First-principles data

[PET-OMat-S (machine-learned potential)] γ-copper(I) bromide (#216): bulk modulus B_0 = 45 GPa [experimental value: bulk modulus = 38.7 GPa]
[SevenNet-l3i5 (machine-learned potential)] CdInScO4 (#160): bulk modulus B_0 = 132 GPa
[PET-OMat-S (machine-learned potential)] LiBeP (#129): bulk modulus B_0 = 59 GPa
[PET-OMAD-S (machine-learned potential)] Ta3MoSe6 (R3): bulk modulus B_0 = 123 GPa
[SevenNet-l3i5 (machine-learned potential)] LiCaCuAl (#216): bulk modulus B_0 = 49 GPa
[PET-OMAD-S (machine-learned potential)] germanium: bulk modulus B_0 = 64 GPa [experimental value: bulk modulus = 77 GPa (diamond structure, single crystal)]
[SevenNet-0 (machine-learned potential)] Ba2LaAsO6 (Fm-3m): bulk modulus B_0 = 130 GPa
[SevenNet-0 (machine-learned potential)] InGaAlP3 (#44): bulk modulus B_0 = 72 GPa
[PBE+D3(BJ)] SnCuO2 (#99) (remark: doubtful: it relaxed to a cell whose proportions differ from the given one's by over 8%): bulk modulus B_0 = 38 GPa
[LDA] ScSn3Ge4 (#221): bulk modulus B_0 = 70 GPa
[Stillinger-Weber (force field)] Cd5Se4Te (#119): bulk modulus B_0 = 50 GPa
[PBEsol] Na2HOI (#62): bulk modulus B_0 = 12 GPa